First-principles data

Task: estimate the the Boltzmann equation for a metal (r2SCAN, scaled by Ziman's formula, with PBEsol's spin-orbit correction) result for ScPd2Au (P4/mmm) (spin-orbit: if heavy).
Answer: r2SCAN Ziman electron-phonon resistivity at 77 K, SOC-corrected where applicable 2.76 μΩ-cm

Task: estimate the HSE result for RbPrZnS3 (Pnma) (remark: 4f levels left out).
Answer: calculated bandgap energy 2.2 eV

Task: estimate the r²SCAN result for Be3SiAs2Te2 (Cmm2).
Answer: rigidity modulus 51 GPa and elastic modulus 124 GPa

Q: What does r2SCAN's bands fitted to HSE06's (with spin-orbit coupling) give for ordered Cd0.5Zn0.5O (P3m1)?
A: The input bandgap (HSE06+SOC) is 1.48 eV.

Task: estimate the r²SCAN result for a (111)-oriented surface of K4Tl4Al6Si6O24ClF (P23).
Answer: surface energy σ 0.9 J m-2

Task: estimate the HSE result for Mg2CdZnTe4 (Cm).
Answer: calculated smallest direct gap 2.25 eV and calculated band gap in the presence of spin-orbit coupling 1.98 eV

Q: What does r²SCAN give for Zn2TeO5 (Cmcm)?
A: The bulk elastic modulus is 149 GPa.

Q: What does r²SCAN give for CoSc6AlO12 (R-3)?
A: The average volume per atom is 11 Å³/atom.